Mo₂W₅ (R-3m), constrained to the Ta₂W₅ lattice by DFT-r2SCAN -> density of states within about 0.2 eV of the Fermi level 0.442 states/eV per atom, shear modulus (Hill average) 136.1 GPa, Young's modulus (Hill average) 348.5 GPa, elastic constant C11 440.3 GPa, elastic constant C12 174.0 GPa, elastic constant C13 184.3 GPa
FeIrPdGa (F-43m) by optB88-vdW (remark: doubtful: it includes the strain energy of another functional's geometry) -> energy of formation -0.23 eV per atom
La₃AuN₃ (P4/mmm) by MACE-MPA-0 (machine-learned potential) -> energy of formation -1.19 eV per atom
SrNi2Ga2 (I4/mmm) by HISS (remark: doubtful: it relaxed to a cell whose proportions differ from the given one's by over 8%) -> theoretical band gap 0.00 eV
BaBi (P-6m2) by PET-MAD-S 1.6 (machine-learned potential) (remark: doubtful) -> shear modulus (Hill average) 18.79 GPa, Young's modulus (Hill average) 46.35 GPa, elastic constant C11 54.11 GPa, elastic constant C12 26.24 GPa, elastic constant C13 5.99 GPa, elastic constant C33 75.91 GPa
willemite-type zinc germanate, uniaxial strain ∥ [0001]: -3% by r2SCAN+D3(BJ) -> theoretical band gap 2.76 eV [measured: unstrained Zn2GeO4 (R-3): band gap 4.9 eV (300 K)]
Ag₅Zn₃ (P2/m) by N12 -> volume 16.0 Å³ per atom
YPdAu4 (Cmcm) by DFT-PBEsol -> energy of formation -0.53 eV per atom
Y3PdNiCuSi3 (P-6), +2.4% biaxial strain in the (0001) plane by HISS -> density of states within about 0.2 eV of the Fermi level 0.207 states/eV per atom, energy relative to the unstrained cell 10.62 meV/atom, mean in-plane stress, positive in tension 3.996 GPa
RbSc₅Te₈ (C2/m) by WC -> theoretical band gap 0.36 eV
ordered Zr₀.₂₅Ti₀.₇₅O₂ (Pm), uniaxial strain ∥ [010]: +1.2% by WC -> theoretical smallest direct gap 2.567 eV
SrRu₂S₆ (P-31m) by DFT-r2SCAN -> shear modulus (Hill average) 54.59 GPa, Young's modulus (Hill average) 138.2 GPa, elastic constant C11 184.4 GPa, elastic constant C12 91.08 GPa, elastic constant C13 57.75 GPa, elastic constant C33 128.3 GPa
CsRbWO₄ (I-4) by SCAN+rVV10 -> volume 30.0 Å³ per atom
Co3PdNi2 (P2/m) by DFT-PBEsol -> bulk modulus 226 GPa
NbMoN₂ (R-3m), P = 3 GPa by DFT-PBEsol -> volume 10.1 Å³ per atom
U3Si2C2 (I4/mmm) by DFT (LDA) -> energy of formation -0.17 eV per atom
C₄H₆O₂Te₂ (P-1) by r2SCAN+D3(BJ) -> theoretical band gap 1.24 eV
Hf₃GeN (Cmcm), +1.6% isotropic strain within the (100) plane by DFT-PBEsol -> density of states within about 0.2 eV of the Fermi level 0.385 states/eV per atom, energy relative to the unstrained cell 6.391 meV/atom, mean in-plane stress, positive in tension 4.169 GPa
W2ReS6 (P-6m2) by DFT-r2SCAN (remark: doubtful: it includes the strain energy of another functional's geometry) -> energy of formation -0.73 eV per atom
CaMnO3 (Cmcm) by DFT-PBEsol -> largest spin moment on one atom 2.551 μB, magnetocrystalline anisotropy (positive for an easy axis) -0.011 meV/atom, magnetocrystalline anisotropy per volume (positive for an easy axis) -0.108 MJ/m³, orbital moment of the most magnetic element -0.024 μB [measured: CaMnO3 (perovskite, Pnma): ordered moment 2.7 μB (for Mn, 97% of Mn as Mn4+)]
AgTlO₂ (R-3m), +2.4% isotropic strain within the (11-20) plane by DFT-PBEsol -> density of states within about 0.2 eV of the Fermi level 0.238 states/eV per atom, mean Fermi velocity 2.419 10⁵ m/s, energy relative to the unstrained cell 9.918 meV/atom, mean in-plane stress, positive in tension 4.240 GPa
BaVAsO6 (P-31c) by MS0 -> mean electron mass 1.11 electron masses
KAgO₂ (Pmmm), -3% isotropic strain within the (001) plane by SCAN -> volume 14.9 Å³ per atom
TaCo (P4/nmm), constrained to the TaRh lattice by optB88-vdW -> density of states within about 0.2 eV of the Fermi level 1.462 states/eV per atom, mean Fermi velocity 1.845 10⁵ m/s, spin polarisation near the Fermi level -63.94 %, largest spin moment on one atom 0.950 μB
Al₂Si₂O₇ (P2₁/c) by MACE-MPA-0 (machine-learned potential) -> shear modulus (Hill average) 80.32 GPa, Young's modulus (Hill average) 201.0 GPa, Poisson's ratio (Hill average) 0.251, longitudinal speed of sound in a polycrystal 8.812 km/s, transverse speed of sound in a polycrystal 5.080 km/s, elastic Debye temperature 760.3 K
ordered WSe₁.₂₅S₀.₇₅ (Cm) by GLLB-SC -> hole mass (harmonic mean over directions) 0.831 m_e
silicon telluride (P-31m) by LAK -> density of states within about 0.2 eV of the Fermi level 0.341 states/eV per atom
CrRu₈ (I4/mmm) by DFT-PBEsol -> energy of formation 0.12 eV per atom
LaNiO₂ (P4/mmm), P = 10 GPa by vdW-DF-cx -> theoretical band gap 0.00 eV
Mn₃PO₇ (R3m) by DFT-PBEsol -> density 4.048 g/cm³, mean distance to the nearest neighbour 1.709 Å, lattice constant a 7.995 Å, lattice constant c 6.842 Å, mean distance from the Mn site to its 5 nearest neighbours 1.955 Å
ZnSc₄As₄S (R3m), uniaxial strain ∥ [11-20]: -1.5% by DFT-r2SCAN -> volume 26.6 Å³ per atom
IrNi₄CuAl₄ (Cm), -1.5% isotropic strain within the (100) plane by PET-OMat-S (machine-learned potential) -> energy relative to the unstrained cell 5.025 meV/atom, mean in-plane stress, positive in tension -4.516 GPa